Task: estimate the r2SCAN result for Ti substituting for Rh at the Σ3 (112)[1-10] symmetric tilt grain boundary in CsCl-type RhAl (substituting for Rh 1.4 Å from the boundary plane, one solute atom per 0.87 nm²) (remark: not checked against measurements).
Answer: E_seg relative to a substitutional site in bulk RhAl (negative if bound) -0.68 eV